First-principles data

crystal	symmetry	functional	remark	energy relative to the composition-weighted average of TiMoAg3Al3 and TiWAg3Al3 in their Pmmm forms [meV atom⁻¹]
Ti2MoWAg6Al6	Fmmm	HSE06	doubtful: it includes the strain energy of another functional's geometry	0.151